α-cristobalite SiO2(101) with 4.9 single silanols per nm², reaction Ge-O-H* + ZrCl4 → Ge-O-ZrCl3* + HCl (next cycle's ligand exchange; following O-H* + GeCl4 → O-GeCl3* + HCl and then O-GeCl3* + H2O → O-GeCl2(OH)* + HCl and then O-GeCl2(OH)* + H2O → O-GeCl(OH)2* + HCl and then O-GeCl(OH)2* + H2O → O-Ge(OH)3* + HCl; the grafted Ge is bonded to one O of the surface), 1.63 nm² cell / HSE06-D3(BJ)//r2SCAN+rVV10 (remark: r2SCAN+rVV10 missed its lab check on barriers; a lower path may exist) / activation barrier (from the adsorbed state) 1.05 eV / transition-state energy (relative to the separated reactants) -0.54 eV / reverse barrier (from the adsorbed products) 0.27 eV / overall barrier (largest rise from any state to a later one, desorption included) 1.23 eV